Calculated properties

r2SCAN+rVV10 run on (101) surface of α-cristobalite SiO2 with 4.9 Q³ silanols per nm², reaction La-O-H* + TiCl4 → La-O-TiCl3* + HCl (next cycle's ligand exchange; following O-H* + LaCp3 → O-La(C5H5)2* + CpH and then O-La(C5H5)2* + H2O → O-La(C5H5)(OH)* + CpH and then O-La(C5H5)(OH)* + H2O → O-La(OH)2* + CpH; the grafted La is bonded to two O and two OH of the surface), slab area 1.63 nm² per cell (remark: the starting surface has a lower form; so low a frequency is only rough) finished: lower bound on the transition state's imaginary frequency = 189 cm-1
HSE06 on r2SCAN+rVV10 geometries run on La:HfO2 in the antipolar Pbca phase, 6.25 cation% La, with compensating V_O on 1.56% of O sites, film constrained in plane to the (001) net of the polar phase, biaxially strained by -1%, own lowest-energy orientation, alloy modeled by one Hf30La2O63 SQS (remark: not checked against measurements) finished: calculated band gap (counting any defect levels) = 5.2 eV
r2SCAN+rVV10 run on amorphous InGaZnO4 with 6.9 OH/nm², band of the Mo-Cl stretch of Cl bonded to Mo (mixed with the In-O stretch of OH bonded to Ga and In; one mode per cell) at the reacting site before the step O-MoO2Cl* + H2O → O-MoO2(OH)* + HCl (earlier: MoO2Cl2 binds at O-H and loses Cl as HCl), supercell cross-section 1.2 nm² (remark: one small patch, and a learned potential made the glass) finished: mean length of the stretching bonds = 2.338 Å, Cartesian force constant between the bond's two atoms (along the bond) = 10.7 eV/Å²
ωB97M-V/C-PCM//B3LYP-D4 run on cleavage by aqueous H3PO4 of the Nb–N bond in a NbO(OH)2-NHNbO(OH)2 cluster modeling the oxidized surface of niobium nitride, with 3 extra explicit water molecules and 1 M etchant, route where the new group first attaches to the metal (remark: this method missed its lab check; includes the metal's uptake of water; the metal may hold too few waters; forms with a further bridge, which can be much lower, were left out) finished: Gibbs energy of the product complex relative to the separated reactants (25 °C) = -175.0 kJ/mol
G0W0@ωB97X-D3(BJ)//ωB97X-D3(BJ) run on gaseous HfCl4(NMe3), name: tetrachloro(trimethylamine)hafnium (remark: not checked against measurements) finished: binding energy of occupied level 1 (counted from the highest, with levels of like energy grouped) = 11.0 eV, binding energy of occupied level 2 (counted from the highest, with levels of like energy grouped) = 11.1 eV, binding energy of occupied level 3 (counted from the highest, with levels of like energy grouped) = 11.6 eV, binding energy of occupied level 4 (counted from the highest, with levels of like energy grouped) = 12.0 eV, binding energy of occupied level 5 (counted from the highest, with levels of like energy grouped) = 12.1 eV, binding energy of occupied level 6 (counted from the highest, with levels of like energy grouped) = 12.4 eV
PBEsol at r2SCAN's lattice run on 4H-SiC [P63mc], B on Si's site next to P on Si's site, 4H polytype, charge 0, Cs symmetry, local vibrational mode: the 3rd highest of 3 found about its light atoms, in a phonon gap (remark: its lab check passed, but had no case like this; the defect has a further local mode, which wasn't calculated) finished: harmonic wavenumber = 698 cm-1
r2SCAN ΔSCF on r2SCAN+rVV10 geometries run on uncovered (110) face of tungsten, C atom (bonded to H and 2 C, and to 2 W of the surface; C-C 1.45 to 1.47 Å, C-surface W 2.37 to 2.52 Å) of intact adsorbed benzotriazole, adsorbed at an areal density of 0.88/nm² (remark: its lab check passed, but had no case like this) finished: core-level C 1s binding energy (from the Fermi level, calibrated to one measured line) = 284.92 eV
LAK on r2SCAN geometries run on amorphous In-Ga-Zn oxide (In:Ga:Zn = 2:1:2), O atom (bonded to 1 In, 1 Ga and 1 Zn; 2.46 Å from the defect) at interstitial H (charge +1; as a hydroxyl; nearest metals Zn at 2.4 Å, In at 2.7 Å, In at 2.7 Å, In at 2.8 Å and Zn at 2.9 Å) (remark: such values missed their lab check; a learned potential made the glass) finished: quadrupole coupling C_Q of ¹⁷O = 4.15 MHz
r2SCAN+rVV10 run on initially bare amorphous Al2O3, after replacing 5.4 O per nm² by 2 Br each, 1.11 nm² cell (remark: a rebuilt layer, which a real surface needn't reach; one patch of a glass that a learned potential made; the slab may be too thin) finished: shift of the vacuum level from the unmodified surface (against the potential deep in the slab) = 1.39 eV
LAK with a full core hole on r2SCAN geometries run on amorphous InGaZnO_x (In/Ga/Zn molar ratio 4/1/1), O atom (neighbours In at 2.10 Å (which has 6 O), In at 2.13 Å (6 O), In at 2.18 Å (5 O), In at 2.39 Å (4 O); 3.07 Å from the defect) at an O vacancy (charge 0; the missing O was bonded to 4 In; nearest metals In at 1.9 Å, In at 2.2 Å, In at 2.3 Å, In at 2.7 Å and In at 3.9 Å), 1 eV broadening, energies calibrated against the measured ZnO peak (remark: such values missed their lab check; a learned potential made the glass) finished: onset of the O K-edge absorption (where the cross-section reaches 0.25 Mb) = 530.80 eV, centroid of the O K-edge absorption (over 528 to 548 eV) = 538.04 eV, peak energy of the O K-edge absorption (1st of 2 peaks) = 532.9 eV, peak energy of the O K-edge absorption (2nd of 2 peaks) = 538.5 eV
HSE06 hybrid DFT run on regular Si–Si linkage near the (001) Si/SiO2 interface (model #3), 1.6 Å into the Si from interface 1, total charge 0, reaction: Si-Si + HCl → Si-Cl + H-Si (remark: one path at one site in one model; more than one step, with one saddle converged; not checked against measurements) finished: energy of the transition state relative to the neutral site alone and HCl in the gas = 2.25 eV
RPBE//rev-vdW-DF2 run on the reaction BH3* + F* → BH2* + HF* on Ru(0001) precovered with 11.8 F per nm², 1.02 nm² cell (remark: not checked against measurements; an adsorbed state may be short-lived) finished: reaction energy (each species adsorbed separately) = -1.03 eV
rev-vdW-DF2 run on Al(CH3)3 on the (110) surface of molybdenum precovered with 6.2 oxygen atoms per nm², cell cross-section 1.12 nm^2 (remark: an adsorbed state may be short-lived) finished: net Bader charge on the adsorbate = -0.01 e, work function change on adsorption = -0.48 eV, highest harmonic wavenumber of the adsorbate = 3019 cm-1
r2SCAN+rVV10 run on amorphous HfO2 with 6.7 F atoms/nm², surface F atom (bonded to Hf; accepting an H bond from O; 1.6 Å below the adsorbate-free surface's top heavy atom) beside intact adsorbed iPrOH, adsorbed at an areal density of 0.84/nm² (remark: one small patch, and a learned potential made the glass; the surface is metastable, as it has a lower form; a bond of the surface opens) finished: bond length F-Hf = 1.98 Å, hydrogen-bond length from H to its acceptor (accepted from O) = 1.67 Å
DFT (PBEsol) run on H/Si(110) (H-capped everywhere but the reacting site), band of the bend of SiH bonded to three Si (mixed with the bend of SiH bonded to Ge and two Si; one mode per cell) beside the reacting site before the step SiH2Cl2(g) → SiHCl2* + H* (at two bonded surface atoms (bare Ge and bare Ge)), supercell cross-section 1.3 nm² finished: harmonic wavenumber = 601 cm-1
r2SCAN on r2SCAN+rVV10 geometries run on uncovered (0001) face of cobalt, C atom (bonded to 2 H, C and Al; C-C 1.53 Å, C-Al 2.03 Å) of intact adsorbed AlEt3, adsorbed at an areal density of 1.19/nm² (remark: partly dissociated, with a bond stretched by over 18%; at best metastable, as a reacted form is lower) finished: Bader charge of C (ground state) = -0.65 e, Bader charge of C (with the core hole, counting its charge) = -1.30 e, adsorbate's gain of Bader electrons with the core hole (which overstates the charge transfer) = 0.59
DFT (PBEsol) run on a single Ir adatom at a B step (with a triangular microfacet) of Os(0001) (remark: the same calculation in r2SCAN+rVV10 missed its lab check on barriers) finished: hopping barrier on the upper terrace = 0.729 eV, hopping barrier along the step's foot = 0.898 eV, barrier for descending the step by a hop, from its upper edge = 0.289 eV, Ehrlich-Schwoebel barrier by a hop (descent saddle less terrace saddle) = -0.421 eV
harmonic transition-state theory on rev-vdW-DF2 run on reaction Cu(dmap)2* → Cu(dmap)* + dmap* on Al-terminated θ-CuAl2(001) precovered with 2.7 C2H5 per nm², 1.83 nm² cell, dmap: 1-dimethylamino-2-propoxide (remark: this method missed its lab check on clean surfaces' barriers; the saddle has no imaginary mode on a rigid slab; the surface itself rearranges; may be too fast, as any rise to the separated fragments isn't counted) finished: log10 of the reaction probability per collision from the gas (300 °C, if the layer doesn't block it) = 0.0
optB88-vdW//rev-vdW-DF2 run on the reaction WOCl4* → WOCl3* + Cl* on Si-terminated tetragonal WSi2(112) precovered with 5.6 I per nm², 1.24 nm² cell (remark: the same calculation in rev-vdW-DF2 missed its lab check on clean surfaces' barriers; the layer has a lower arrangement that the search missed; the barrier may be too high, as the path starts above the reactants' lowest state; the saddle has no imaginary mode on a rigid slab; the surface itself rearranges; the layer rearranges into a higher form than its reference, and a lower one may exist; may include a further rebuilding of the surface; it binds differently on the clean surface; the clean surface's value is doubtful) finished: energy of the transition state less that on the clean surface, both relative to the gas = 2.06 eV
r2SCAN meta-GGA run on W2C [P-31m], F trapped at a vacancy of W, F next to 3 W and 1 C (remark: not checked against measurements) finished: binding energy of interstitial F to the vacancy (positive if they attract, without zero-point energy) = 1.95 eV, binding energy of interstitial F to the vacancy (positive if they attract, with zero-point energy) = 1.92 eV
LAK on r2SCAN geometries run on amorphous In-Ga-Zn oxide (In:Ga:Zn = 1:4:1), Ga atom (bonded to 4 O at 1.83 to 1.95 Å) (the 3rd highest in coupling of 3 such), defect-free, quenched sample 7 (remark: such values missed their lab check; a learned potential made the glass; the sign means little, as η is near 1) finished: quadrupole coupling C_Q of ⁷¹Ga = 16.3 MHz
HISS run on regular Si-Si bond decorated with 2 H near the Si(001)/Si4O5N2 interface, at a depth of 0.1 Å in amorphous Si4O5N2 from interface 2 (remark: one site in one model; one charge is only metastable; the passivant doesn't stay bonded at the defect; the defect moves or rebonds away from this site; includes a wider rearrangement of the stack; the same calculation in HSE06 missed its lab check) finished: transition level above valence band of Si (+1/0) = -0.70 eV
r2SCAN ΔSCF on r2SCAN+rVV10 geometries run on (2×2)-O_fcc/Ir(111) at θ_O = 0.25, S atom (bonded to 4 F, and to Ir of the surface) of intact adsorbed SF4, adsorbed at an areal density of 0.98/nm² (remark: its lab check passed, but had no case like this; at best metastable, as a reacted form is lower) finished: core-level S 2p3/2 binding energy (from the Fermi level, calibrated to one measured line) = 168.40 eV
HISS run on monoclinic ZrO2 [P2_1/c], As substitutional on O, O site type: 3 × Zr at mean 2.09 Å, spin polarization 0 μB at q = +5 and 1 μB at q = +4, metastable minimum used for q = +4 (remark: it has rearranged away from the named sites; one charge is never the lowest (negative U); the host also self-traps holes; such values missed their lab check) finished: vertical emission energy if radiative (hole capture at charge +4) = 2.47 eV, vertical photoionization energy (hole release from charge +5) = 4.68 eV
DFT (PBEsol) run on Ti-doped polar orthorhombic Hf0.5Zr0.5O2 (Pca2₁) with Ti on 12.5% of cation sites, (001) epitaxial film, +2% biaxial strain, alloy modeled by one Hf14Zr14Ti4O64 SQS, polarization reversal of 32 formula units along the lowest path found without constraints (remark: not checked against measurements; the path passes a structure below both polar states; its saddle is one of uniform reversal) finished: switching barrier = 0.4 meV per formula unit
HSE06 hybrid DFT run on bixbyite In2O3 [Ia-3], vanadium (V, which isn't a vacancy) on In's site, charge 0, spin 1, on the In site with 6 O at a mean 2.19 Å, about C2 symmetry, nucleus: In with 6 O at 2.12 to 2.25 Å, 3.82 Å from the atom with the most spin, mean of 2 alike (remark: rough, as it's sensitive to the k-mesh; the isotropic part lacks core polarization) finished: isotropic ¹¹⁵In hyperfine coupling a = 3.18 MHz, axial ¹¹⁵In hyperfine coupling b (A∥ = a + 2b) = 0.35 MHz
rev-vdW-DF2//r2SCAN+rVV10 run on Mo(CO)6 on clean GaAs(110), coverage 0.74 × 10¹⁴ cm⁻², molecular state (remark: the same calculation in r2SCAN+rVV10 missed its lab check) finished: adsorption energy (negative if bound) = -0.41 eV
r2SCAN+rVV10//rev-vdW-DF2 run on solid Rh(C8H13O3)3 (C8H13O3 has SMILES CC([O-])=CC(=O)OC(C)(C)C), hypothetical P21/c molecular crystal with 4 formula units in the primitive cell, packing taken from the Fe analog (remark: the same calculation in rev-vdW-DF2 missed its lab check on differences between like compounds) finished: static sublimation energy (no vibrations) = 167.6 kJ/mol, sublimation enthalpy at 298 K (estimated as the static energy minus 2RT) = 162.6 kJ/mol
rev-vdW-DF2 run on elementary step NH3* → NH2* + H* on PF3-covered Rh(111) with 3.0 preadsorbed PF3 per nm², cell cross-section 1.01 nm^2 (remark: this method missed its lab check on clean surfaces' barriers) finished: activation barrier from the adsorbed reactant = 1.41 eV, reverse activation barrier from the separately adsorbed products = 1.19 eV, energy of the transition state less that on the clean surface, both relative to the gas = -0.09 eV
PBEsol ΔSCF on HSE06 geometries run on amorphous Al2O3 on amorphous In3GaZn2O8, O atom (bonded to 1 H at 0.97 Å, 1 Al at 2.08 Å, 1 Zn at 2.08 Å and 1 Ga at 2.12 Å; bonded to the added H; 0.6 Å into the amorphous In3GaZn2O8 from the interface) at Ti on In's site with added H (charge +2; 1.9 Å into the amorphous In3GaZn2O8 from the interface) in a stack (remark: atoms' shifts narrowly missed their lab check; one small model of the interface) finished: core-level O 1s binding-energy shift (relative to the same atom without the defect) = 2.13 eV, initial-state part of the O 1s shift (relative to the same atom without the defect) = 1.74 eV, final-state (screening) part of the O 1s shift (relative to the same atom without the defect) = 0.39 eV
HSE06 hybrid DFT run on β-Ga2O3 [C2/m], Be on Ga's site next to In on Ga's site, charge +1, spin 1, on the Ga site with 4 O at a mean 1.84 Å and the Ga site with 6 O at a mean 2.00 Å, about C1 symmetry, nucleus: Ga with 4 O at 1.82 to 1.93 Å, 3.2 Å from the atom with the most spin (remark: the isotropic part lacks core polarization) finished: isotropic ⁶⁹Ga hyperfine coupling a = -31.9 MHz, axial ⁶⁹Ga hyperfine coupling b (A∥ = a + 2b) = 0.57 MHz
ωB97M-V//ωB97X-D3(BJ) run on protonolysis reaction SnCl2(g) + HI(g) → SnClI(g) + HCl(g) finished: reaction enthalpy at 298 K = -10.1 kJ/mol, Gibbs energy of reaction at 100 °C and 1 bar = -11.5 kJ/mol, Gibbs energy of reaction at 200 °C and 1 bar = -11.8 kJ/mol, Gibbs energy of reaction at 300 °C and 1 bar = -12.0 kJ/mol, Gibbs energy of reaction at 400 °C and 1 bar = -12.2 kJ/mol